Computed values

clean RuAl(110) slab, surface Ru atom (bonded to 6 Al and 4 Ru, and to Cl and W of the adsorbate; 0.2 Å above the adsorbate-free surface's top heavy atom; one of 2 alike) beside reacted WOCl4 (split into Cl3OW (on Al and Ru) and Cl (on Al and Ru)), adsorbate coverage of 1.00 per nm²
functional: r2SCAN+rVV10
remark: other products may be lower
shortest bond length Ru-Al: 2.55 Å
longest bond length Ru-Al: 2.72 Å
shortest bond length Ru-Ru: 2.94 Å
longest bond length Ru-Ru: 3.09 Å
bond length Ru-Cl (to the adsorbate): 2.45 Å
bond length Ru-W (to the adsorbate): 2.60 Å